Computed values

r²SCAN gives Co substituting for Pd in Ti2PdIn in P4/mmm (1 in 8) a lattice parameter a of 4.006 Å, a cell length c of 4.252 Å, an avg. dopant–NN distance (12 neighbors) of 2.825 Å and a relative change in mean atomic volume of 0.426 %.

r²SCAN gives a Zn-for-Al substitution (ZnAl) in monoclinic Pt4Pd3Al in C2/m, no. 12 (1 in every 4 substituted) a lattice parameter a of 5.528 Å, a lattice parameter b of 5.528 Å, a cell length c of 8.241 Å, an avg. dopant–NN distance (12 neighbors) of 2.734 Å and a relative change in mean atomic volume of 0.011 %.

r²SCAN predicts that C substituting for N (site 2 of 6) in ScAl2N3 in Cm (5.56% C) has a lattice parameter a of 11.72 Å, a lattice parameter b of 3.260 Å, a cell length c of 7.590 Å, an avg. dopant–NN distance (4 neighbors) of 2.043 Å and a relative change in mean atomic volume of 0.907 %.

GGA-PBEsol predicts that a Si-for-Mg substitution (Si_Mg) in spinel Mg2VO4 (1 in every 8 substituted) has a lattice parameter a of 8.283 Å, an avg. dopant–NN distance (6 neighbors) of 1.826 Å and a relative change in mean atomic volume of -1.583 %.